{"compound": "the reaction MoO2(acac)2* → MoO2(acac)* + acac* on Mo(321) precovered with 5.4 CH3 per nm²", "system": "1.67 nm² cell, acac: acetylacetonate", "method": "rev-vdW-DF2", "remark": "the barrier may be far too high, as the path may not begin at the reactant's lowest pose; the layer rearranges into a higher form than its reference, and a lower one may exist; the search may have missed a lower arrangement of the layer; DFT didn't follow the whole path", "Mo-O distance in the transition state (breaking bond) [Å]": 2.13, "magnitude of the transition state's imaginary frequency (rigid slab) [cm-1]": 88, "net Bader charge on the adsorbate in the transition state [e]": -2.33, "zero-point correction to the forward barrier [eV]": 0.05}